bare Cu(111) versus amorphous Ta2O5 with 4.7 OH per nm², initial uptake of bis(cyclopentadienyl)dimethylhafnium with no inhibitor, precursor at 10 Pa by transition-state theory on optB88-vdW//r²SCAN+rVV10 (no better than guessing on published processes) (remark: r2SCAN+rVV10 missed its lab check on sticking probabilities; first steps on ideal surfaces, not a film's selectivity; one patch of a glass that a learned potential made; the limits are for a further step that takes 1 s or no time; the slab has a lower form; this approach missed its lab check on selectivity; uptake on Cu(111) may be too high; uptake on Ta2O5 may be too high) -> lower limit of the common logarithm of the Cu(111)-to-Ta₂O₅ uptake-rate ratio at 150 °C -9.4, lower limit of the common logarithm of the Cu(111)-to-Ta₂O₅ uptake-rate ratio at 250 °C -8.5, lower limit of the common logarithm of the Cu(111)-to-Ta₂O₅ uptake-rate ratio at 350 °C -7.8, upper end of the range of log10(rate on Cu(111) / rate on Ta₂O₅) for uptake at 150 °C -5.5, upper end of the range of log10(rate on Cu(111) / rate on Ta₂O₅) for uptake at 250 °C -5.6, upper end of the range of log10(rate on Cu(111) / rate on Ta₂O₅) for uptake at 350 °C -5.6